Computed values

- beta-Ga2O3 (C2/m), interstitial Fe, charge +1, 3 unpaired electrons, no free-carrier scattering, 1e20 defects/cm³: PBEsol (partly with r2SCAN force constants) + T-matrix and Boltzmann transport (remark: the same calculation in r2SCAN missed its lab check on dopants that give free carriers; the defect's scattering is probably a little low; leaves out scattering by the defect's spin or reorientation; rough, as an atom is too loosely held to be harmonic) mode-averaged phonon-defect scattering rate at ν = 1.5 THz 8.1 ns⁻¹, mode-averaged phonon-defect scattering rate at ν = 2 THz 16 ns⁻¹, mode-averaged phonon-defect scattering rate at ν = 3 THz 89 ns⁻¹, mode-averaged phonon-defect scattering rate at ν = 4 THz 84 ns⁻¹, mode-averaged phonon-defect scattering rate at ν = 6 THz 110 ns⁻¹
- beta-SiC, substitutional gadolinium on the carbon site (Gd_C), 1×10²⁰ cm⁻³ defects in the +3 charge state, Gd displaced from the lattice site on relaxation, without phonon–carrier scattering: HSE06 (partly with r2SCAN force constants) + T-matrix and Boltzmann transport (remark: the same calculation in r2SCAN missed its lab check on dopants that give free carriers; the defect's scattering is probably a little low; from a small supercell, whose images affect the defect strongly) mode-averaged phonon-defect scattering rate at ν = 2 THz 310 ns⁻¹, mode-averaged phonon-defect scattering rate at ν = 3 THz 91 ns⁻¹, mode-averaged phonon-defect scattering rate at ν = 4 THz 300 ns⁻¹, mode-averaged phonon-defect scattering rate at ν = 6 THz 110 ns⁻¹, mode-averaged phonon-defect scattering rate at ν = 8 THz 230 ns⁻¹, mode-averaged phonon-defect scattering rate at ν = 12 THz 190 ns⁻¹